AlCoRuV [#99]
functional: PBEsol+DMFT
largest lasting moment of a d shell in the paramagnet: 0.468 μB
largest instantaneous moment of a d shell: 1.832 μB
mass enhancement of the quasiparticles: 1.589

MnCo2Sn [Fm-3m]
functional: PBEsol+DMFT
largest lasting moment of a d shell in the paramagnet: 3.513 μB
largest instantaneous moment of a d shell: 3.670 μB

Nb3W5 [#229]
functional: PBEsol+DMFT
largest lasting moment of a d shell in the paramagnet: 0.047 μB
largest instantaneous moment of a d shell: 1.700 μB
mass enhancement of the quasiparticles: 1.024

Ni2PdPt2Ru [#123], -2% (001) biaxial strain
functional: PBEsol+DMFT
largest lasting moment of a d shell in the paramagnet: 0.347 μB
largest instantaneous moment of a d shell: 1.604 μB
mass enhancement of the quasiparticles: 1.779

Fe6GaGe [#187], -1% (0001) biaxial strain
functional: PBEsol+DMFT
largest lasting moment of a d shell in the paramagnet: 1.579 μB
largest instantaneous moment of a d shell: 2.240 μB
mass enhancement of the quasiparticles: 4.036

BaIrO6Rh [#163]
functional: PBEsol+DMFT
largest lasting moment of a d shell in the paramagnet: 0.000 μB
largest instantaneous moment of a d shell: 1.281 μB
mass enhancement of the quasiparticles: 1.013

NiHf [R-3m]
functional: PBEsol+DMFT
largest lasting moment of a d shell in the paramagnet: 0.026 μB
largest instantaneous moment of a d shell: 1.036 μB
mass enhancement of the quasiparticles: 1.076

C12H24MnN6O2S4 [#14], pressurized to 4 GPa
functional: PBEsol+DMFT
largest lasting moment of a d shell in the paramagnet: 4.724 μB
largest instantaneous moment of a d shell: 4.753 μB

B2 TiCo [Pm-3m]
functional: PBEsol+DMFT
largest lasting moment of a d shell in the paramagnet: 0.479 μB
largest instantaneous moment of a d shell: 1.625 μB
mass enhancement of the quasiparticles: 1.691

MoNV2 [#129]
functional: PBEsol+DMFT
largest lasting moment of a d shell in the paramagnet: 0.234 μB
largest instantaneous moment of a d shell: 1.902 μB
mass enhancement of the quasiparticles: 1.270

LaO4Pd [#2]
functional: PBEsol+DMFT
largest lasting moment of a d shell in the paramagnet: 0.738 μB
largest instantaneous moment of a d shell: 1.196 μB

BaSr2RuSb2O6 [P3m1], +3% biaxial strain in the (0001) plane
functional: PBEsol+DMFT
largest lasting moment of a d shell in the paramagnet: 0.038 μB
largest instantaneous moment of a d shell: 0.993 μB
mass enhancement of the quasiparticles: 1.034

Co3Ir [#44], +1.6% (001) biaxial strain, out-of-plane dimension fixed
functional: PBEsol+DMFT
largest lasting moment of a d shell in the paramagnet: 0.716 μB
largest instantaneous moment of a d shell: 1.626 μB
mass enhancement of the quasiparticles: 2.050

GaMn [#119]
functional: PBEsol+DMFT
remark: not the ground state
largest lasting moment of a d shell in the paramagnet: 2.640 μB
largest instantaneous moment of a d shell: 3.027 μB

CrRu5 [#65]
functional: PBEsol+DMFT
largest lasting moment of a d shell in the paramagnet: 0.559 μB
largest instantaneous moment of a d shell: 2.139 μB
mass enhancement of the quasiparticles: 1.304

HfMn4W [#216]
functional: PBEsol+DMFT
largest lasting moment of a d shell in the paramagnet: 0.658 μB
largest instantaneous moment of a d shell: 2.109 μB
mass enhancement of the quasiparticles: 1.605

Cu3FeZr4 [#123]
functional: PBEsol+DMFT
largest lasting moment of a d shell in the paramagnet: 0.690 μB
largest instantaneous moment of a d shell: 1.829 μB
mass enhancement of the quasiparticles: 1.251

InLi2MnSe4 [#10]
functional: PBEsol+DMFT
largest lasting moment of a d shell in the paramagnet: 4.078 μB
largest instantaneous moment of a d shell: 4.185 μB

2H delafossite AlCuO2, +0.8% [11-20] uniaxial strain
functional: PBEsol+DMFT
largest lasting moment of a d shell in the paramagnet: 0.007 μB
largest instantaneous moment of a d shell: 0.363 μB

F6PdTa [#225], pressurized to 6 GPa
functional: PBEsol+DMFT
largest lasting moment of a d shell in the paramagnet: 0.960 μB
largest instantaneous moment of a d shell: 1.008 μB

anti-CdI2-type OTi2 [#164]
functional: PBEsol+DMFT
largest lasting moment of a d shell in the paramagnet: 0.073 μB
largest instantaneous moment of a d shell: 1.575 μB
mass enhancement of the quasiparticles: 1.221

Y2Ni2CGe2 [C2/m]
functional: PBEsol+DMFT
largest lasting moment of a d shell in the paramagnet: 0.067 μB
largest instantaneous moment of a d shell: 1.047 μB
mass enhancement of the quasiparticles: 1.119

Cr2FeGaN [#123], +2.4% (001) biaxial strain
functional: PBEsol+DMFT
largest lasting moment of a d shell in the paramagnet: 1.163 μB
largest instantaneous moment of a d shell: 2.265 μB

Hf3Ta2TiN6 [P3m1]
functional: PBEsol+DMFT
largest lasting moment of a d shell in the paramagnet: 0.075 μB
largest instantaneous moment of a d shell: 1.402 μB
mass enhancement of the quasiparticles: 1.040

HfNiSi3 [P2/m]
functional: PBEsol+DMFT
largest lasting moment of a d shell in the paramagnet: 0.000 μB
largest instantaneous moment of a d shell: 0.947 μB
mass enhancement of the quasiparticles: 1.018

Pd3Sn [P63/mmc]
functional: PBEsol+DMFT
largest lasting moment of a d shell in the paramagnet: 0.000 μB
largest instantaneous moment of a d shell: 0.676 μB
mass enhancement of the quasiparticles: 1.029

Ir3O8Ru [#71], +3% [100] uniaxial strain
functional: PBEsol+DMFT
largest lasting moment of a d shell in the paramagnet: 0.324 μB
largest instantaneous moment of a d shell: 1.439 μB
mass enhancement of the quasiparticles: 1.132

Ti3S5Te [P31m], on the lattice of Hf3S5Te
functional: PBEsol+DMFT
largest lasting moment of a d shell in the paramagnet: 0.000 μB
largest instantaneous moment of a d shell: 1.430 μB

infinite-layer CaFeO2 [#123]
functional: PBEsol+DMFT
largest lasting moment of a d shell in the paramagnet: 3.762 μB
largest instantaneous moment of a d shell: 3.810 μB

Cu8Ga4HfMn2Ti [#139]
functional: PBEsol+DMFT
largest lasting moment of a d shell in the paramagnet: 3.570 μB
largest instantaneous moment of a d shell: 3.701 μB

Co3PtCu [R3m]
functional: PBEsol+DMFT
largest lasting moment of a d shell in the paramagnet: 1.360 μB
largest instantaneous moment of a d shell: 1.799 μB
mass enhancement of the quasiparticles: 3.265

Fe3Ni5 [#166], pressurized to 5 GPa
functional: PBEsol+DMFT
largest lasting moment of a d shell in the paramagnet: 1.943 μB
largest instantaneous moment of a d shell: 2.438 μB